Calculated properties

1. baddeleyite-type hafnium(IV) oxide, zirconium–fluorine defect pair (Zr(Hf)–F(O)), charge +1, on the O site with 3 Hf at 2.04 to 2.14 Å, atom: F with 2 Hf at 2.15 to 2.18 Å, 1 Zr at 2.30 Å and 6 O at 2.50 to 2.78 Å, part of the defect: PBEsol ΔSCF on r2SCAN geometries (remark: such values missed their lab check, which had only other elements) F 1s core-level binding energy shift relative to substitutional F on the O site in charge state +1 -0.04 eV